First-principles data

Crystal; Symmetry; Case; Functional; Remark; ΔE_sub [eV]
Y2ScAg; P4/mmm; Ta substituting for Sc, 1 in 8; r²SCAN; -; 0.70
Mn2AlB2 MAB phase; Cmmm; W substituting for Mn, 1 in 10; PBEsol; -; 1.06
Zr3Ru4Ga; R-3m; Si substituting for Ga, 1 in 4; r2SCAN-L; doubtful: it includes the strain energy of another functional's geometry; -0.12
orthorhombic Sc₂SbSe; Pnma, #62; molybdenum dopant on an antimony site (Mo_Sb), 1 in 8; LDA; doubtful: it includes the strain energy of another functional's geometry; 4.63
monoclinic PdGeSe₃; C2/m, #12; silicon dopant on a germanium site (Si_Ge), 1 in 6; r2SCAN+rVV10; -; -0.55
orthorhombic Ga₃Al₃PSb₅; Pmm2, #25; tellurium dopant on an antimony site (Te_Sb) (site 4 of 5), 1 in 10; r2SCAN+rVV10; doubtful; 0.39
hexagonal CaAg₆Ga₄; P6̄m2, #187; tin dopant on a gallium site (Sn_Ga) (9-fold site), 1 in 12; MS1; doubtful: it includes the strain energy of another functional's geometry; 0.34
tetragonal Ca₂MgAg₄Al₃; P4̄m2, #115; gallium dopant on a magnesium site (Ga_Mg), 1 in 4; OFR2; doubtful: it includes the strain energy of another functional's geometry; -0.07
rhombohedral Rh₃Te₈; R3̄, #148; phosphorus dopant on a tellurium site (P_Te) (4-fold site), 1 in 24; OFR2; -; 0.18
Ba2Rh3IrSn4; P-4m2; Sb substituting for Sn (site 2 of 3), 1 in 16; r²SCAN; -; -0.26
rhombohedral In₆Al₂P₇Sb; R3m, #160; lead dopant on an indium site (Pb_In) (site 2 of 6), 1 in 18; SevenNet-0+D3(BJ) (machine-learned potential); -; 1.11
tetragonal PdNiGe; P4/nmm, #129; arsenic dopant on a palladium site (As_Pd), 1 in 8; r²SCAN; -; 2.48